| Formula | Symmetry | Theory | Result |
|---|---|---|---|
| NbTlB2O6 | Pna21 | DFT (r2SCAN) | electrons per atom (filled shells, B 2p) 1.0; band centre from the valence band top (filled shells, B 2p) -4.55 eV; electrons per atom (filled shells, O 2p) 4.9; band centre from the valence band top (filled shells, O 2p) -2.61 eV |
| Er2CuS2O14Te2 | P-1 | r2SCAN+U | electrons per atom (filled shells, Te 5p) 1.9; band centre from the valence band top (filled shells, Te 5p) -3.98 eV; electrons per atom (filled shells, S 3p) 1.2; band centre from the valence band top (filled shells, S 3p) -6.58 eV; electrons per atom (filled shells, O 2p) 4.9; band centre from the valence band top (filled shells, O 2p) -2.92 eV |
| Ir2Rh4W | C2/m | DFT (r2SCAN) | electrons per atom (filled shells, W 5d) 4.7; band centre from the Fermi level (filled shells, W 5d) -3.65 eV; electrons per atom (filled shells, Rh 4d) 8.2; band centre from the Fermi level (filled shells, Rh 4d) -3.09 eV; electrons per atom (filled shells, Ir 5d) 7.8; band centre from the Fermi level (filled shells, Ir 5d) -3.68 eV |
| Ga16Co3Sm4 | P4/mmm | DFT (r2SCAN) | electrons per atom (filled shells, Sm 5d) 2.5; band centre from the Fermi level (filled shells, Sm 5d) -2.83 eV; electrons per atom (filled shells, Co 3d) 8.0; band centre from the Fermi level (filled shells, Co 3d) -1.65 eV; electrons per atom (filled shells, Ga 4s) 1.1; band centre from the Fermi level (filled shells, Ga 4s) -6.42 eV |
| La5Tl3 | I4/mcm | DFT (r2SCAN) | electrons per atom (filled shells, La 5d) 2.0; band centre from the Fermi level (filled shells, La 5d) -1.27 eV; electrons per atom (filled shells, La 4f) 0.1; band centre from the Fermi level (filled shells, La 4f) -0.80 eV; electrons per atom (filled shells, Tl 6s) 1.3; band centre from the Fermi level (filled shells, Tl 6s) -6.47 eV |
| AuLa2N | Pnma | r2SCAN+rVV10 | electrons per atom (filled shells, La 5d) 1.8; band centre from the Fermi level (filled shells, La 5d) -2.58 eV; electrons per atom (filled shells, La 4f) 0.2; band centre from the Fermi level (filled shells, La 4f) -2.53 eV; electrons per atom (filled shells, Au 5d) 9.6; band centre from the Fermi level (filled shells, Au 5d) -4.94 eV |
| InAl2As3 | Cc | r2SCAN+rVV10 | electrons per atom (filled shells, In 5s) 1.0; band centre from the valence band top (filled shells, In 5s) -5.63 eV; electrons per atom (filled shells, In 5p) 1.7; electrons per atom (filled shells, Al 3p) 1.7; electrons per atom (filled shells, As 4s) 1.4; band centre from the valence band top (filled shells, As 4s) -10.69 eV |
| C16H13BrN4O4S | P-1 | r2SCAN+rVV10 | electrons per atom (filled shells, C 2p) 2.8; band centre from the valence band top (filled shells, C 2p) -5.31 eV; electrons per atom (filled shells, H 1s) 0.7; band centre from the valence band top (filled shells, H 1s) -5.98 eV; electrons per atom (filled shells, O 2p) 4.6; band centre from the valence band top (filled shells, O 2p) -3.97 eV |
| Cu6BaP4 | I4/mmm | DFT (r2SCAN) | electrons per atom (filled shells, Ba 5p) 6.0; band centre from the Fermi level (filled shells, Ba 5p) -13.54 eV; electrons per atom (filled shells, Cu 3d) 9.7; band centre from the Fermi level (filled shells, Cu 3d) -3.37 eV; electrons per atom (filled shells, P 3p) 4.3; band centre from the Fermi level (filled shells, P 3p) -3.72 eV |
| Fr2NaBiBr6 | Fm-3m | r2SCAN+rVV10 | electrons per atom (filled shells, Bi 6s) 2.0; band centre from the valence band top (filled shells, Bi 6s) -9.14 eV; electrons per atom (filled shells, Bi 6p) 2.0; electrons per atom (filled shells, Br 4p) 5.6; band centre from the valence band top (filled shells, Br 4p) -1.21 eV |
| MnBa2Se3 | Pnma | r2SCAN+rVV10 | electrons per atom (filled shells, Ba 5p) 6.0; band centre from the valence band top (filled shells, Ba 5p) -12.48 eV; electrons per atom (filled shells, Mn 3d) 5.4; band centre from the valence band top (filled shells, Mn 3d) -2.56 eV; electrons per atom (filled shells, Se 4p) 5.3; band centre from the valence band top (filled shells, Se 4p) -1.81 eV |
| HgLa5Te4 | I4/m | r2SCAN+rVV10 | electrons per atom (filled shells, La 5d) 2.3; band centre from the Fermi level (filled shells, La 5d) -2.46 eV; electrons per atom (filled shells, La 4f) 0.2; band centre from the Fermi level (filled shells, La 4f) -2.13 eV; electrons per atom (filled shells, Hg 5d) 9.8; band centre from the Fermi level (filled shells, Hg 5d) -7.50 eV |
| PdCs2H2 | Pnnm | r2SCAN+rVV10 | electrons per atom (filled shells, Cs 5p) 6.0; band centre from the valence band top (filled shells, Cs 5p) -8.78 eV; electrons per atom (filled shells, Pd 4d) 9.6; band centre from the valence band top (filled shells, Pd 4d) -0.75 eV; electrons per atom (filled shells, H 1s) 1.4; band centre from the valence band top (filled shells, H 1s) -2.38 eV |
| NbScGe | I4/mmm | DFT (r2SCAN) | electrons per atom (filled shells, Ge 4p) 3.2; band centre from the Fermi level (filled shells, Ge 4p) -2.71 eV |
| Sn2PdSc6 | P-62m | DFT (r2SCAN) | electrons per atom (filled shells, Sc 3d) 1.8; band centre from the Fermi level (filled shells, Sc 3d) -1.47 eV; electrons per atom (filled shells, Pd 4d) 9.2; band centre from the Fermi level (filled shells, Pd 4d) -3.86 eV; electrons per atom (filled shells, Sn 5s) 1.4; band centre from the Fermi level (filled shells, Sn 5s) -7.79 eV |
| Mo2LaB6 | Immm | DFT (r2SCAN) | electrons per atom (filled shells, La 5d) 2.0; band centre from the Fermi level (filled shells, La 5d) -3.72 eV; electrons per atom (filled shells, La 4f) 0.3; band centre from the Fermi level (filled shells, La 4f) -1.68 eV; electrons per atom (filled shells, Mo 4d) 5.0; band centre from the Fermi level (filled shells, Mo 4d) -3.72 eV |
| Mg3CuO4 | Cmmm | r2SCAN+U | electrons per atom (filled shells, Cu 3d) 9.2; band centre from the valence band top (filled shells, Cu 3d) -3.92 eV; electrons per atom (filled shells, O 2p) 5.5; band centre from the valence band top (filled shells, O 2p) -3.09 eV |
| ScGdS2I2 | Pmm2 | r2SCAN+rVV10 | electrons per atom (filled shells, I 5p) 5.3; band centre from the valence band top (filled shells, I 5p) -1.34 eV |
| NpPb2S4 | Pbam | r2SCAN+rVV10 | electrons per atom (filled shells, S 3p) 4.6; band centre from the valence band top (filled shells, S 3p) -2.52 eV |
| W2AgBaO8 | P-1 | DFT (r2SCAN) | electrons per atom (filled shells, O 2p) 4.9; band centre from the valence band top (filled shells, O 2p) -3.23 eV |
| Hf6O | R-3 | DFT (r2SCAN) | electrons per atom (filled shells, Hf 5d) 2.9; band centre from the Fermi level (filled shells, Hf 5d) -1.79 eV; electrons per atom (filled shells, O 2p) 4.8; band centre from the Fermi level (filled shells, O 2p) -7.50 eV |
| AlCuLa6 | I4/mmm | DFT (r2SCAN) | electrons per atom (filled shells, Al 3p) 2.0; band centre from the Fermi level (filled shells, Al 3p) -1.38 eV |
| Zn2Li3SbO6 | C2/m | DFT (r2SCAN) | electrons per atom (filled shells, O 2p) 5.2; band centre from the valence band top (filled shells, O 2p) -2.55 eV |
| Y6GeSe2S3 | C2/m | DFT (r2SCAN) | electrons per atom (filled shells, Y 4d) 2.1; electrons per atom (filled shells, Ge 4s) 1.3; band centre from the Fermi level (filled shells, Ge 4s) -8.82 eV; electrons per atom (filled shells, Ge 4p) 3.2; band centre from the Fermi level (filled shells, Ge 4p) -2.22 eV; electrons per atom (filled shells, Se 4p) 4.6 |
| Zr2Hf3Ge3 | P63/mcm | DFT (r2SCAN) | electrons per atom (filled shells, Hf 5d) 3.0; band centre from the Fermi level (filled shells, Hf 5d) -2.14 eV; electrons per atom (filled shells, Zr 4d) 3.2; band centre from the Fermi level (filled shells, Zr 4d) -2.11 eV; electrons per atom (filled shells, Ge 4s) 1.3; band centre from the Fermi level (filled shells, Ge 4s) -9.27 eV |
| RuYP | Pnma | DFT (r2SCAN) | electrons per atom (filled shells, Y 4d) 2.2; band centre from the Fermi level (filled shells, Y 4d) -2.67 eV; electrons per atom (filled shells, Ru 4d) 7.5; band centre from the Fermi level (filled shells, Ru 4d) -2.41 eV; electrons per atom (filled shells, P 3p) 3.6; band centre from the Fermi level (filled shells, P 3p) -4.40 eV |
| Rh2Ni3Fe3 | Pmmm | DFT (r2SCAN) | electrons per atom (filled shells, Fe 3d) 6.6; band centre from the Fermi level (filled shells, Fe 3d) -3.21 eV; electrons per atom (filled shells, Ni 3d) 8.8; band centre from the Fermi level (filled shells, Ni 3d) -2.12 eV; electrons per atom (filled shells, Rh 4d) 8.5; band centre from the Fermi level (filled shells, Rh 4d) -2.84 eV |
| OsNa3N3 | Cmcm | DFT (r2SCAN) | electrons per atom (filled shells, Os 5d) 5.4; band centre from the valence band top (filled shells, Os 5d) -3.56 eV; electrons per atom (filled shells, N 2p) 4.1; band centre from the valence band top (filled shells, N 2p) -1.98 eV |
| Ba7Bi2SbO2 | I4/mmm | r2SCAN+rVV10 | electrons per atom (filled shells, Sb 5s) 1.8; band centre from the Fermi level (filled shells, Sb 5s) -9.45 eV; electrons per atom (filled shells, Sb 5p) 4.8; band centre from the Fermi level (filled shells, Sb 5p) -2.73 eV; electrons per atom (filled shells, O 2p) 5.3; band centre from the Fermi level (filled shells, O 2p) -4.36 eV |
| K4Na2FeH3F12 | P2 | r2SCAN+U | electrons per atom (filled shells, K 3p) 6.0; band centre from the valence band top (filled shells, K 3p) -10.36 eV; electrons per atom (filled shells, Fe 3d) 5.5; band centre from the valence band top (filled shells, Fe 3d) -4.96 eV; electrons per atom (filled shells, H 1s) 0.3; band centre from the valence band top (filled shells, H 1s) -5.80 eV |
| YKP4O12 | C2/c | DFT (r2SCAN) | electrons per atom (filled shells, K 3p) 6.0; band centre from the valence band top (filled shells, K 3p) -11.09 eV; electrons per atom (filled shells, Y 4d) 1.1; band centre from the valence band top (filled shells, Y 4d) -3.64 eV; electrons per atom (filled shells, P 3p) 1.1; band centre from the valence band top (filled shells, P 3p) -5.77 eV |
| V6PbO11 | Cc | r2SCAN+U | electrons per atom (filled shells, Pb 6s) 1.9; band centre from the valence band top (filled shells, Pb 6s) -7.23 eV; electrons per atom (filled shells, Pb 6p) 0.9; band centre from the valence band top (filled shells, Pb 6p) -5.03 eV; electrons per atom (filled shells, V 3d) 3.1; band centre from the valence band top (filled shells, V 3d) -3.08 eV |